Q: What does r2SCAN meta-GGA give for the hexagonal RuCu(112̄0) surface (P6̄m2) (7.8 Å film) (remark: doubtful)?
A: The DOS near EF (about ±0.2 eV) is 1.217 states/eV per atom.

Q: What does r2SCAN meta-GGA give for the (010) surface of MnRh6Al5 (Cmmm) (18.9 Å film)?
A: The DOS near EF (about ±0.2 eV) is 0.249 states/eV per atom, the spin polarization P close to the Fermi level is 5.04 % and the highest spin magnetic moment among all atomic sites is 4.019 Bohr magnetons.

Q: What does r²SCAN+SOC give for the tetragonal La₄SnSe₃(100) surface (I4/mmm) (15.4 Å film)?
A: The DOS near EF (about ±0.2 eV) is 0.462 states/eV per atom.

Task: estimate the BEEF-vdW result for a slab model of the (112̄0) surface of Ir₂CoAl (about 8 Å thick).
Answer: DOS near EF (about ±0.2 eV) 1.151 states/eV per atom, spin polarization P close to the Fermi level -19.41 % and highest spin magnetic moment among all atomic sites 1.473 Bohr magnetons

Q: What does HSE06 hybrid DFT give for a slab model of the (010) surface of Rh₃CuZn₂ (about 13 Å thick ({110} on the underlying cubic axes), with Ag for the outermost Cu)?
A: The DOS near EF (about ±0.2 eV) is 0.609 states/eV per atom.

Q: What does r²SCAN+SOC give for the (001) facet of cubic ZrB₁₂ (zirconium dodecaboride) (Fm3̄m) (7.4 Å film)?
A: The DOS near EF (about ±0.2 eV) is 0.223 states/eV per atom.

Task: estimate the DFT-LDA result for a slab model of the (100) surface of Sc₅HfN₄ (about 13 Å thick (on the ordered crystal's own axes), with Bi for the outermost Sc).
Answer: DOS near EF (about ±0.2 eV) 0.249 states/eV per atom

Q: What does r²SCAN+D4 give for the orthorhombic Cu₂In(001) surface (Cmcm) (10.7 Å film)?
A: The DOS near EF (about ±0.2 eV) is 0.316 states/eV per atom.